Simulation summary

BrCl$_{2}$I$_{3}$Rb$_{6}$ [C2/m, monoclinic] was studied in r2SCAN+rVV10, where its Rb 4p electron count per atom (filled states) equals 6.0, its VBM-referenced center of mass of the occupied Rb 4p partial DOS equals -9.41 eV, its I 5p electron count per atom (filled states) equals 5.7, its VBM-referenced center of mass of the occupied I 5p partial DOS equals -0.45 eV, its Br 4p electron count per atom (filled states) equals 5.8 and its VBM-referenced center of mass of the occupied Br 4p partial DOS equals -1.15 eV. Within DFT-r2SCAN, SrAu4 [I4/mmm] is found to have an ω$_{p}$ of 5.12 eV, a root-mean-square Fermi velocity of 9.12 ×10⁵ m/s, an interconnect figure of merit ρλ of 17.5 ×10⁻¹⁶ Ω m², a lowest plasma frequency ω$_{p}$ of 5.02 eV, a maximum Drude plasma frequency of 5.31 eV and a ρλ product along the best axis of 17.4 ×10⁻¹⁶ Ω m².